Calculations on triclinic Rb<sub>2</sub>Sb<sub>2</sub>SSe<sub>3</sub> (P1) with GGA-PBEsol yield an enthalpy of formation of -0.7 eV atom⁻¹.
Calculations on tetragonal Cr<sub>2</sub>Zn (I4/mmm) (with the lattice vectors of Cr<sub>2</sub>Al) with optB86b-vdW yield an average DOS within approximately ±0.2 eV of the Fermi level of 0.850 states/eV per atom and an average Fermi velocity of 2.116 10⁵ m/s.
With HSE, we obtain for rhombohedral HgBe<sub>3</sub>S<sub>3</sub>Te (R3m) (remark: doubtful: it includes the strain energy of another functional's geometry) an enthalpy of formation of -0.8 eV atom⁻¹.
Calculations on tetragonal YPd<sub>3</sub>P (I4mm) with HSE yield an average DOS within approximately ±0.2 eV of the Fermi level of 0.468 states/eV per atom, a shear modulus (VRH average) of 39.46 GPa, a modulus of elasticity (Hill average) of 108.0 GPa, an elastic stiffness constant C<sub>11</sub> of 158.5 GPa, an elastic stiffness constant C<sub>12</sub> of 124.8 GPa and an elastic stiffness constant C<sub>13</sub> of 115.4 GPa.
Calculations on cubic TiRuTe (F-43m) (with the lattice vectors of TiFeTe) with GGA-PBEsol yield a lowest q = 0 optical phonon frequency ν<sub>opt</sub> (minus sign if imaginary) of 261.2 cm^-1, an average high-frequency dielectric constant of 17.94, a directionally averaged long-wavelength refractive index of 4.235 and a linear birefringence (e-ray index minus o-ray index) of 0.000.
Calculations on SrB2PtO6 (R-3) (at 8 GPa) with r²SCAN yield a cell length a of 4.819 Å, a cell parameter along the c axis of 16.23 Å, a density of 6.110 g/cm^3, an average distance from each atom to its closest neighbor of 1.536 Å, a shortest bond length from Sr to its first coordination sphere of 2.437 Å and a longest Sr bond length in the first coordination shell of 2.437 Å.
With HSE, we obtain for Mg2STe (P3m1) (-3% uniaxial strain along [0001]) a volume of 28 Å³ per atom.
Calculations on Ni7Ge (Fm-3m) (+2.4% biaxial strain in the (001) plane) with r²SCAN yield an average DOS within approximately ±0.2 eV of the Fermi level of 0.888 states/eV per atom, a spin polarization near the Fermi level of -60.92 %, a max. atomic spin moment m<sub>s</sub> of 0.849 Bohr magnetons, an energy difference ΔE with respect to the unstrained lattice of 9.468 meV atom⁻¹ and a mean in-plane stress σ<sub>∥</sub> (positive = tensile) of 5.500 GPa.
Calculations on tetragonal CsRbCaH<sub>4</sub> (I4mm) with PET-OMAD-S+D3(BJ) (machine-learned potential) yield an enthalpy of formation of -0.4 eV atom⁻¹.
With r²SCAN, we obtain for monoclinic Hf<sub>4</sub>Se<sub>7</sub>S (Cm) (remark: doubtful) an electron band mass of 0.56 m_0.
With v2-sregTM, we obtain for VCu2 (Cmcm) an average DOS within approximately ±0.2 eV of the Fermi level of 0.750 states/eV per atom.
Calculations on cubic Ni<sub>4</sub>N (+2.4% biaxial strain in (001), no Poisson relaxation) with MS-B86bl (remark: doubtful: the cells may be in different spin or electronic states, so their differences needn't come from the stated change) yield a net magnetic moment μ of 0.3 μB/atom.